Computed values

| crystal | space group | system | theory | result |
|---|---|---|---|---|
| trigonal platinum dibismuthide | P31m, no. 157 | - | r2SCAN+D4 | ΔEf -0.22 eV/atom |
| tetragonal CdIn2GeAs4 | I-42m, no. 121 | - | r2SCAN+rVV10 | G 30 GPa; elastic modulus (E) 77 GPa |
| monoclinic SnV2Br6 | C2/m, no. 12 | - | r2SCAN+rVV10 | calculated lowest direct bandgap 1.20 eV |
| rhombohedral K4Li3Tl2Ga3F18 | R-3m, no. 166 | (0001) surface plane | DFT (r2SCAN) | specific surface energy 0.42 J m-2 |